{"compound": "amorphous (HfO2)0.6(WO3)0.4", "method": "r2SCAN meta-GGA", "remark": "a learned potential made the glass", "low-frequency dielectric constant": 15.1}
{"compound": "amorphous Si75Ti25 oxide", "method": "r2SCAN with HSE06's shift", "remark": "a learned potential made the glass", "calculated Tauc gap [eV]": 4.95, "refractive index (633 nm)": 1.623}
{"compound": "amorphous (In2O3)0.325(SnO2)0.517(ZrO2)0.159", "method": "r2SCAN meta-GGA", "remark": "a learned potential made the glass", "low-frequency dielectric constant": 18.4}
{"compound": "amorphous Co60B20P10Ti10", "method": "r2SCAN meta-GGA", "remark": "a learned potential made the glass", "mass density [g/cm3]": 7.404, "average coordination number": 11.8, "bond length averaged over all bonds [Å]": 2.426, "formation energy relative to the pure elements [eV/atom]": -0.215}
{"compound": "amorphous Sn50Ga36Zn14 oxide", "method": "r2SCAN meta-GGA", "remark": "a learned potential made the glass", "low-frequency dielectric constant": 14.1}
{"compound": "amorphous (SiO2)0.953(B2O3)0.047", "method": "r2SCAN meta-GGA", "remark": "a learned potential made the glass", "low-frequency dielectric constant": 3.75}
{"compound": "amorphous (ZrO2)0.71(Ta2O5)0.135(Al2O3)0.11(Lu2O3)0.045", "method": "r2SCAN with HSE06's shift", "remark": "a learned potential made the glass", "calculated Tauc gap [eV]": 4.94, "refractive index (633 nm)": 2.108}
{"compound": "amorphous Ge50As12Te38 (at.%)", "method": "r2SCAN with HSE06's shift", "remark": "a learned potential made the glass; this method failed a lab check: Tauc gap, between like materials", "calculated Tauc gap [eV]": 0.393}
{"compound": "amorphous (HfO2)0.435(TiO2)0.337(Y2O3)0.087(SiO2)0.141", "method": "r2SCAN+rVV10", "remark": "a learned potential made the glass", "mass density [g/cm3]": 6.268, "modulus of elasticity [GPa]": 122, "mean cationic coordination number ⟨CN⟩": 5.88, "bond length averaged over all bonds [Å]": 2.055, "formation energy relative to the pure elements [eV/atom]": -3.52}
{"compound": "amorphous Hf59Ta20Si11Al10 oxide", "method": "r2SCAN with HSE06's shift", "remark": "a learned potential made the glass", "calculated Tauc gap [eV]": 5.11, "refractive index (633 nm)": 2.007}
{"compound": "amorphous (Y2O3)0.818(SiO2)0.182", "method": "r2SCAN with HSE06's shift", "remark": "a learned potential made the glass", "calculated Tauc gap [eV]": 5.48, "refractive index (633 nm)": 1.949}
{"compound": "amorphous (ZnO)0.519(In2O3)0.235(SiO2)0.247", "method": "r2SCAN meta-GGA", "remark": "a learned potential made the glass", "low-frequency dielectric constant": 12.4}
{"compound": "amorphous Si0.88Al0.12O0.68N0.84", "method": "r2SCAN+rVV10", "remark": "a learned potential made the glass", "mass density [g/cm3]": 2.807, "modulus of elasticity [GPa]": 170, "mean cationic coordination number ⟨CN⟩": 4.02, "bond length averaged over all bonds [Å]": 1.716, "formation energy relative to the pure elements [eV/atom]": -1.85}
{"compound": "amorphous Ge10As24Se66 (at.%)", "method": "r2SCAN meta-GGA", "remark": "a learned potential made the glass", "low-frequency dielectric constant": 9.58}
{"compound": "amorphous Ga12Ge11.5Sb24Te44.1Se8.4 (at.%)", "method": "HSE06 hybrid DFT", "remark": "a learned potential made the glass", "calculated band gap excluding tail states [eV]": 1.38}
{"compound": "amorphous (Ta2O5)0.65(La2O3)0.35", "method": "r2SCAN+rVV10", "remark": "a learned potential made the glass", "mass density [g/cm3]": 7.207, "modulus of elasticity [GPa]": 78.8, "mean cationic coordination number ⟨CN⟩": 6.24, "bond length averaged over all bonds [Å]": 2.193, "formation energy relative to the pure elements [eV/atom]": -3.31}
{"compound": "amorphous In66Zn34 oxide", "method": "r2SCAN with HSE06's shift", "remark": "a learned potential made the glass", "refractive index (633 nm)": 2.151}
{"compound": "amorphous Fe51Co39B10 (at.%)", "method": "r2SCAN meta-GGA", "remark": "a learned potential made the glass", "mass density [g/cm3]": 7.960, "average coordination number": 12.5, "bond length averaged over all bonds [Å]": 2.503, "formation energy relative to the pure elements [eV/atom]": 0.0416}
{"compound": "amorphous (HfO2)0.513(ZrO2)0.369(TiO2)0.092(Al2O3)0.026", "method": "r2SCAN+rVV10", "remark": "a learned potential made the glass", "mass density [g/cm3]": 7.312, "modulus of elasticity [GPa]": 142, "mean cationic coordination number ⟨CN⟩": 6.38, "bond length averaged over all bonds [Å]": 2.093, "formation energy relative to the pure elements [eV/atom]": -3.65}
{"compound": "amorphous Ge45Sb22Se33 (at.%)", "method": "r2SCAN+rVV10", "remark": "a learned potential made the glass", "mass density [g/cm3]": 5.203, "modulus of elasticity [GPa]": 36.7, "average coordination number": 3.21, "bond length averaged over all bonds [Å]": 2.564, "formation energy relative to the pure elements [eV/atom]": -0.0175}
{"compound": "amorphous Ge11.5As12Sb24Se52.5 (at.%)", "method": "r2SCAN+D3", "remark": "a learned potential made the glass", "energy of formation (E_form) [eV/atom]": -0.124}
{"compound": "amorphous (In2O3)0.667(WO3)0.217(SnO2)0.117", "method": "r2SCAN meta-GGA", "remark": "a learned potential made the glass", "low-frequency dielectric constant": 15.5}
{"compound": "amorphous (SnO2)0.429(In2O3)0.19(ZnO)0.286(WO3)0.095", "method": "r2SCAN meta-GGA", "remark": "a learned potential made the glass", "low-frequency dielectric constant": 16.4}
{"compound": "amorphous La2O3–Y2O3–Al2O3 (54 mol% La2O3, 24 mol% Y2O3, 22 mol% Al2O3)", "method": "r2SCAN+rVV10", "remark": "a learned potential made the glass", "mass density [g/cm3]": 5.464, "modulus of elasticity [GPa]": 90.3, "mean cationic coordination number ⟨CN⟩": 5.93, "bond length averaged over all bonds [Å]": 2.314, "formation energy relative to the pure elements [eV/atom]": -3.63}